DFT results

## amorphous Si3N4, surface groups: 4.3 NH2/nm² + 4.3 NH/nm², SiCl4 adsorbed, 1.16 nm² cell, gas at 10 Pa
transition-state theory on rev-vdW-DF2//r²SCAN+rVV10 results
remark: not checked against measurements; includes a surface proton's move; one patch of a glass that a learned potential made; the slab has a lower form
log10 of the equilibrium fractional coverage by the intact molecule, ignoring reactions (250 °C): -4.2

## methylated amorphous SiO2 with 2.8 Si-CH3/nm² and 1.4 OH/nm² (model of SiOCH), pentakis(dimethylamido)tantalum adsorbed on a full inhibitor layer of (dimethylamino)trimethylsilane (bound by SiMe3(NMe2) + H* → SiC3H9* + C2H7N; 0.7 per nm²), 1.45 nm² cell, gas at 10 Pa
transition-state theory on rev-vdW-DF2//r²SCAN+rVV10 results
remark: not checked against measurements; one patch of a glass that a learned potential made; the slab may have a lower form; with estimated vibrations
log10 of the equilibrium fractional coverage by the intact molecule, ignoring reactions (250 °C): -10.0